Computed values

At the rev-vdW-DF2 level, an ordered monolayer of the phosphonic acid C11H26NO3P (R-PO(OH)2 → RPO3H* + ½ H2, R = 11-aminoundecyl) on bare (110) surface of RuAl (molecules packed at 3.99 per nm², 1 to a cell) (remark: this kind of calculation missed its lab check; r2SCAN+rVV10's magnetism here may be an artefact; such tilts were far too large) shows a chain tilt angle from the surface normal of 46 degrees.

According to PBEsol ΔSCF on r²SCAN+rVV10 geometries, a C atom (in CH3Cd; bonded to 3 H and Cd) of reacted CdMe2 (split into CH3Cd (on Cu) and CH3 (on Cu)) on bare Cu(111) (coverage 1.14 per nm²) (remark: not checked against measurements; other products may be lower; the hole is probably overscreened in this small cell; a charge-transfer final state, so the main line may lie higher) has a core-level C 1s binding-energy shift (relative to C bonded to 3 H and Cd in gaseous CdMe2, after adding the adsorbate-free surface's work function) of -1.37 eV.

According to r²SCAN+rVV10, a Si atom (in SiH3; bonded to 3 H, and to N of the surface) of the adsorbed product of the step SiH3(NSi2H6) → SiH3* + NSi2H6* on bare TiN(100) (coverage 0.86 per nm²) (remark: the program warned about the relaxation's electronic state; the product may have lower forms) has a length of the shortest silicon–hydrogen bond of 1.49 angstrom, a longest Si-H bond distance of 1.56 angstrom, a d(Si–N_surf) of 1.73 angstrom and a vertical offset Δz from the highest non-H atom of the pre-adsorption surface of 1.8 angstrom.

At the r²SCAN+rVV10//rev-vdW-DF2 level, CF₃C(O)O adsorbed on Ir(111) already carrying 7.8 F adatoms per square nanometre (supercell area of 1.03 nm²) (remark: the same calculation in rev-vdW-DF2 missed its lab check on clean surfaces) shows a formation energy with H₂O(g), CH₄(g), HF(g) and H₂(g) as reference species of 3.59 eV and an adsorption energy difference from the bare surface (positive if weaker) of -0.25 eV.

According to LAK on r²SCAN geometries, an O atom (bonded to 1 In and 2 Ga; 3.19 Å from the defect) at an O vacancy holding two H (charge +2; as one H on metal and a hydroxyl; the missing O was bonded to 2 In and 2 Ga; nearest metals Ga at 2.0 Å, In at 2.3 Å, Ga at 2.3 Å, In at 3.0 Å and In at 3.3 Å) in amorphous In-Ga mixed oxide with a molar In-to-Ga ratio of 1:1 (remark: such values missed their lab check; a learned potential made the glass) has a ¹⁷O QCC (C_Q) of 5.48 MHz.

According to RPBE//rev-vdW-DF2, the reaction CH3OH* → CH3* + OH* on Ru(0001) precovered with 2.9 tmm per nm² (1.02 nm² cell, tmm: trimethylenemethane) (remark: not checked against measurements) has a reaction energy for separately adsorbed reactants and products of 0.78 eV.

According to DFT-r2SCAN, a Ga atom (bonded to 4 O; 3.17 Å from the defect) at interstitial H (charge +1; as a hydroxyl; nearest metals Zn at 2.2 Å, Zn at 2.5 Å, Ga at 2.7 Å, Zn at 2.7 Å and Ga at 2.8 Å) in amorphous Ga-Zn mixed oxide with a molar Ga-to-Zn ratio of 1:1 (remark: not checked against measurements; a learned potential made the glass; includes a lasting rearrangement of the glass; without the cell's charged background, about 0.2 eV higher per unit of positive charge; with the core hole its sign may differ) has a Ga 1s binding energy shift in the initial-state approximation, relative to the Ga mean in the pristine film of 0.40 eV and an initial-state Ga 1s core-level binding energy shift relative to the same atom in the defect-free structure of 0.04 eV.

According to r²SCAN+rVV10, HCOOH/bixbyite-In₂O₃(111) (clean surface) (coverage 0.56 per nm², reacted: split into CHO2 (on In) and H (on O), 1 O-H bond opened) (remark: other products may be lower) has an E_ads for reactive adsorption from the gas phase (negative if exothermic) of -2.74 eV.

According to HSE06 on r²SCAN geometries, an O atom (bonded to 1 In, 1 Ga and 1 Zn; 3.81 Å from the defect) at an O vacancy (charge 0; the missing O was bonded to 2 Ga and 1 Zn; nearest metals Ga at 1.5 Å, Ga at 1.5 Å, Zn at 2.0 Å, Ga at 2.9 Å and Zn at 3.5 Å) in amorphous In-Ga-Zn oxide (In:Ga:Zn = 1:3:2) (remark: such values missed their lab check; a learned potential made the glass) has a ¹⁷O QCC (C_Q) of 4.98 MHz.

According to DFT-r2SCAN, an In atom (neighbours O at 2.10, 2.14, 2.15, 2.16 and 2.17 Å; nearest metal Zn at 3.14 Å; 3.8 Å from the defect) at interstitial H (charge +1; as a hydroxyl; nearest metals Zn at 2.5 Å, In at 2.6 Å, Zn at 2.7 Å, Ga at 2.9 Å and Zn at 2.9 Å) in amorphous indium gallium zinc oxide with an atomic ratio of In:Ga:Zn = 2:1:1 (remark: not checked against measurements; a learned potential made the glass; includes a lasting rearrangement of the glass; without the cell's charged background, about 0.2 eV higher per unit of positive charge; with the core hole its sign may differ) has an In 1s binding energy shift in the initial-state approximation, relative to the In mean in the pristine film of 0.11 eV and an initial-state In 1s core-level binding energy shift relative to the same atom in the defect-free structure of 0.17 eV.

At the HSE06 on r²SCAN geometries level, Co on Si's site at the 90° Shockley partial in Si in Fd-3m (Burgers vector 1/6⟨112⟩, line along ⟨110⟩, glide plane (111), core structure: glide set, with the double-period reconstruction, one defect per 15.4 Å of line) (remark: the same calculation in r2SCAN missed its lab check) shows a defect–dislocation binding energy at midgap EF, q = 0 at the core and q = -1 in the bulk, positive for attraction of 0.96 eV, a defect–dislocation binding energy for q = 0, positive for attraction of 1.00 eV and a defect–dislocation binding energy for q = -1, positive for attraction of 0.74 eV.

According to LAK on r²SCAN geometries, an O atom (bonded to 2 In and 2 Ga; to 3 In and 1 Ga without the defect; 2.98 Å from the defect) at an O vacancy with one H 2.9 Å away (charge -1; as H on metal; the missing O was bonded to 2 In and 2 Ga; the metals nearest to the vacant site are Zn at 0.9 Å, In at 2.2 Å, In at 2.4 Å, Ga at 2.6 Å and Zn at 3.4 Å) in amorphous indium gallium zinc oxide with an atomic ratio of In:Ga:Zn = 2:3:1 (remark: such values missed their lab check; a learned potential made the glass; metals trap two of the electrons, and in HSE06 such forms are almost never as stable as charge +1) has a ¹⁷O QCC (C_Q) of 2.56 MHz.